We ran r²SCAN on S2 Y1 (P2_1/c) and found that its density is 4.19 g/cc, its E_hull (compound itself excluded from the hull) is 17 meV atom⁻¹ and its E_coh per atom is 5.33 eV per atom. Measurements on S2 Y1 (phase not stated) find a density of 4.35 g/cm³ (x-ray).
When Rb3Mo2I9 (R3m) is calculated with r2SCAN+rVV10, the density is 4.80 g/cc, the E_hull (compound itself excluded from the hull) is 12 meV atom⁻¹ and the E_coh per atom is 2.91 eV per atom.
When RhO(OH) (Pna21) is calculated with r2SCAN+D4, the density is 6.91 g/cc.
When As4 Ba3 Si2 (C2/c) is calculated with r2SCAN+rVV10, the density is 4.69 g/cc, the E_hull (compound itself excluded from the hull) is -6 meV atom⁻¹ and the E_coh per atom is 4.17 eV per atom.
When Mn2VO6 (P21) is calculated with r2SCAN+U, the density is 4.99 g/cc, the E_hull (compound itself excluded from the hull) is 20 meV atom⁻¹ and the density of states at the Fermi energy is 0.01 per eV per atom.
We ran r2SCAN+U on Mn2 Na1 O12 Pd4 (P2/m) and found that its density is 4.73 g/cc and its E_hull (compound itself excluded from the hull) is 49 meV atom⁻¹.
We ran r2SCAN+rVV10 on Be3 Cr1 H1 O5 (P-3m1) and found that its density is 3.61 g/cc, its E_hull (compound itself excluded from the hull) is 41 meV atom⁻¹ and its E_coh per atom is 5.76 eV per atom.
When NaUAsO6 (P312) is calculated with r²SCAN, the density is 5.91 g/cc, the E_hull (compound itself excluded from the hull) is 210 meV atom⁻¹ and the E_coh per atom is 5.14 eV per atom.
When LiMn2F6 (P42/mnm) is calculated with GGA-PBE, the density is 3.57 g/cc, the E_hull (compound itself excluded from the hull) is -4 meV atom⁻¹, the E_coh per atom is 4.35 eV per atom and the density of states at the Fermi energy is 0.22 per eV per atom.
We ran r²SCAN on SrB8O7N4 (P1) and found that its density is 2.68 g/cc and its E_coh per atom is 6.71 eV per atom.
When Lu2 S5 Sr2 (Cm) is calculated with r2SCAN+rVV10, the density is 5.17 g/cc and the E_coh per atom is 5.56 eV per atom.
When Be15 Sc2 Zn2 (R-3m) is calculated with GGA-PBE, the density is 3.09 g/cc, the E_coh per atom is 3.64 eV per atom and the density of states at the Fermi energy is 0.21 per eV per atom.